DFT results

When a neutral Zn vacancy (site 2 of 5) in MgCd2Zn5O8 in Pm (32-atom cell) is calculated with DFT-r2SCAN, the net spin moment of the cell is 1.972 μB and the largest spin moment on one atom is 0.352 μB. When a neutral Ca vacancy in CaMg2S3 in P-3m1 (24-atom cell) is calculated with DFT-r2SCAN (remark: doubtful: the moment doesn't fit the electron count, so bands are partly filled on this k-mesh), the net spin moment of the cell is 1.864 μB and the largest spin moment on one atom is 0.198 μB. We ran TASK on a neutral V_{P} center (site 1 of 2) in Al3PAsSb in P1, #1 (48 atoms per supercell) and found that its net spin moment of the cell is 0.994 μB and its largest spin moment on one atom is 0.180 μB. We ran DFT (LDA) on Sn substituting for Cd in chalcopyrite CdSiAs2 in I-42d (1 in 8) (remark: doubtful) and found that its net spin moment of the cell is 0.000 μB. When a Br_{Te} center in wurtzite magnesium telluride (1 out of 18) is calculated with DFT-r2SCAN (remark: doubtful: the moment doesn't fit the electron count, so bands are partly filled on this k-mesh), the net spin moment of the cell is 0.746 μB and the largest spin moment on one atom is 0.021 μB. When a neutral V_{As} center (site 3 of 4) in Al3As2Sb in Pm, #6 (48 atoms per supercell) is calculated with DFT-PBEsol (remark: doubtful), the net spin moment of the cell is 0.497 μB and the largest spin moment on one atom is 0.077 μB. When a K_{Ba} center in NaBa4B3N6 in Im-3m, #229 (1 out of 16) is calculated with DFT-PBEsol (remark: doubtful: the moment doesn't fit the electron count, so bands are partly filled on this k-mesh), the net spin moment of the cell is 0.558 μB and the largest spin moment on one atom is 0.013 μB. When a Pb_{Ga} center (site 1 of 2) in InGaAlP3 in Pm, #6 (1 out of 4) is calculated with MS1 (remark: doubtful), the net spin moment of the cell is 0.258 μB and the largest spin moment on one atom is 0.035 μB. We ran DFT-PBEsol on a Ru_{Si} center in SiN2 in Pa-3, #205 (12.5% Ru substitution) (remark: doubtful: the moment doesn't fit the electron count, so bands are partly filled on this k-mesh) and found that its net spin moment of the cell is 1.532 μB and its largest spin moment on one atom is 0.856 μB. When a Bi_{Si} center in Cu2CdSiSe2Te2 in C2, #5 (1 out of 5) is calculated with DSH (remark: doubtful), the net spin moment of the cell is 1 μB. We ran DFT-r2SCAN on a Mn_{Cu} center in Ir4Cu3O12 in Im-3, #204 (1 out of 6) and found that its net spin moment of the cell is 3.534 μB and its largest spin moment on one atom is 3.412 μB. When a neutral V_{Si} center in MgZnSiO4 in Pmc21, #26 (28 atoms per supercell) is calculated with DFT (LDA) (remark: doubtful: the moment doesn't fit the electron count, so bands are partly filled on this k-mesh), the net spin moment of the cell is 2.944 μB and the largest spin moment on one atom is 0.531 μB. When a Co_{Li} center (8-fold site) in Li9NS3 in Pm-3m, #221 (1 out of 36) is calculated with r2SCAN+rVV10, the net spin moment of the cell is 2 μB and the largest spin moment on one atom is 1.748 μB. When a Fe_{V} center in CaV2O5 in Pmmn, #59 (1 out of 8) is calculated with DFT-PBEsol (remark: not the ground state), the net spin moment of the cell is 9 μB and the largest spin moment on one atom is 3.417 μB. When a Bi_{Te} center (next to 6 Li and 3 Na) in NaLiTe in P-62m, #189 (11.1% Bi substitution) is calculated with DFT (LDA) (remark: doubtful), the net spin moment of the cell is 0.396 μB and the largest spin moment on one atom is 0.174 μB. When Au substituting for Sn in α-PbO2-type SnO2 in Pbcn (1 in 8) is calculated with r2SCAN+D3(BJ), the net spin moment of the cell is 1 μB and the largest spin moment on one atom is 0.401 μB. When an Ir_{Ge} center in germanium disulphide (GeS2) in I-42d, #122 (6.25% Ir substitution) is calculated with DFT-r2SCAN, the net spin moment of the cell is 1 μB and the largest spin moment on one atom is 0.403 μB. When a Zr_{Y} center in YCuS2 in P21/c, #14 (1 out of 8) is calculated with DFT-r2SCAN, the net spin moment of the cell is 1 μB and the largest spin moment on one atom is 0.504 μB. We ran DFT-r2SCAN on a neutral Zr_{Lu} center (site 1 of 2) in Lu4Zr3O12 in P-1, #2 (38 atoms per supercell) and found that its net spin moment of the cell is 1 μB and its largest spin moment on one atom is 0.248 μB. We ran r2SCAN+rVV10 on a Zn_{Cd} center in Cd2MnSbO6 in C2/m, #12 (1 out of 8) (remark: not the ground state) and found that its net spin moment of the cell is 16 μB and its largest spin moment on one atom is 3.452 μB. We ran PBEsol+SOC on a Co_{Si} center in lonsdaleite elemental silicon (1 out of 36) (remark: doubtful) and found that its net spin moment of the cell is 0.500 μB, its largest spin moment on one atom is 0.266 μB and its largest orbital moment on one atom, in size is 0.030 μB. We ran DFT-r2SCAN on In substituting for Pb in BaPbTi2O6 in Amm2 (1 in 4) and found that its net spin moment of the cell is 1 μB and its largest spin moment on one atom is 0.248 μB. We ran DFT-PBEsol on a Co_{Zn} center in kesterite copper zinc tin sulphide (1 out of 4) and found that its net spin moment of the cell is 3 μB and its largest spin moment on one atom is 1.929 μB. We ran r2SCAN+rVV10 on a Bi_{Sn} center (next to 4 S and 2 Se) in Hf2Sn2S7Se in Pm, #6 (1 out of 4) (remark: doubtful) and found that its net spin moment of the cell is 0.109 μB and its largest spin moment on one atom is 0.017 μB. We ran r2SCAN+rVV10 on a neutral V_{Ge} center (site 1 of 2) in MgZnGe3O8 in Cm, #8 (26 atoms per supercell) and found that its net spin moment of the cell is 4 μB and its largest spin moment on one atom is 0.637 μB. When Ge substituting for As (site 2 of 2) in a sheet of As2O3 (1 in 8) is calculated with r2SCAN+D3(BJ), the net spin moment of the cell is 1 μB and the largest spin moment on one atom is 0.145 μB. We ran DFT-r2SCAN on a Fe_{Ti} center in LiNbO3-type zinc metatitanate (1 out of 8) and found that its net spin moment of the cell is 4 μB and its largest spin moment on one atom is 3.468 μB. We ran rev-vdW-DF2 on a Ni_{Ti} center in half-Heusler TiPtGe in F-43m, #216 (1 out of 8) (remark: doubtful: the moment doesn't fit the electron count, so bands are partly filled on this k-mesh) and found that its net spin moment of the cell is 1.552 μB and its largest spin moment on one atom is 0.782 μB. We ran DFT-PBEsol on a neutral Pd vacancy (site 4 of 5) in MgMnPd14 in P4/mmm (32-atom cell) (remark: doubtful) and found that its net spin moment of the cell is 10.27 μB. We ran DFT-r2SCAN on H substituting for O (next to 4 La) in La2Sn2O7 in Fd-3m (1 in 28) (remark: doubtful: the moment doesn't fit the electron count, so bands are partly filled on this k-mesh) and found that its net spin moment of the cell is 0.889 μB and its largest spin moment on one atom is 0.054 μB. When an Au_{Mg} center (site 2 of 3) in Mg3MoO6 in R3, #146 (16.7% Au substitution) is calculated with DFT-PBEsol, the net spin moment of the cell is 1 μB and the largest spin moment on one atom is 0.315 μB. When a neutral Mn_{i} center in Rb2Mn3S4 in C2/m, #12 (36 atoms per supercell) is calculated with DFT-PBEsol (remark: not the ground state), the net spin moment of the cell is 61 μB and the largest spin moment on one atom is 4.193 μB.